| compound | symmetry | case | method | remark | result |
|---|---|---|---|---|---|
| HfZrO4 | Pc | Ta on Hf's site next to a vacancy of O, polar orthorhombic phase, Hf and Zr in alternate (001) planes, charge 0, spin 1/2, on the O site with 2 Hf and 2 Zr at a mean 2.19 Å, about C1 symmetry, nucleus: O with 2 Zr at 2.02 to 2.18 Å and 1 Hf at 2.08 Å, 3.5 Å from the atom with the most spin | r2SCAN on HSE06 geometries | - | ¹⁷O quadrupole coupling constant 1.58 MHz; Voronoi spin population of the atom 0.036 electrons |
| ferroelectric orthorhombic hafnium(IV) oxide | - | Ta(Hf)–Hᵢ pair, charge -3, spin 1/2, about C1 symmetry, nucleus: O with 3 Hf at 2.10 to 2.24 Å and 1 Ta at 2.33 Å, 2.33 Å from the atom with the most spin | PBEsol on HSE06 geometries | the electron may be partly the host's own; the sign means little, as η is near 1 | ¹⁷O quadrupole coupling constant -1.20 MHz |
| alpha-quartz SiO2 | P3221 | Ga on Si's site next to interstitial Cu, charge -1, spin 1/2, about C1 symmetry, nucleus: O with 2 Si at 1.62 Å, 3.0 Å from the atom with the most spin | r2SCAN on HSE06 geometries | this charge is never the stable one | ¹⁷O quadrupole coupling constant -5.39 MHz; Voronoi spin population of the atom 0.022 electrons |
| α-aluminum(III) oxide | - | Zn(Al)–Vac(Al) pair, charge -1, spin 3/2, about C1 symmetry, nucleus: O with 3 Al at 1.87 to 1.94 Å, with the most spin | r2SCAN on HSE06 geometries | the ground state is unsure | ¹⁷O quadrupole coupling constant -11.3 MHz; Voronoi spin population of the atom 0.701 electrons |
| monoclinic ZrO2 | P21/c | Rh on Zr's site, charge +2, spin 3/2, about C1 symmetry, nucleus: O with 1 Rh at 2.13 Å and 3 Zr at 2.20 to 2.50 Å, 2.13 Å from the atom with the most spin | r2SCAN on HSE06 geometries | a lower, rearranged state exists | ¹⁷O quadrupole coupling constant -4.34 MHz; Voronoi spin population of the atom 0.055 electrons |
| beta-gallium sesquioxide | - | Be(Ga)–Si(Ga) pair, charge +1, spin 1/2, on the Ga site with 4 O at a mean 1.84 Å and the Ga site with 4 O at a mean 1.84 Å, about Cs symmetry, nucleus: O with 1 Be at 2.04 Å and 2 Ga at 2.06 Å, with the most spin | r2SCAN on HSE06 geometries | - | ¹⁷O quadrupole coupling constant -12.6 MHz; Voronoi spin population of the atom 0.844 electrons |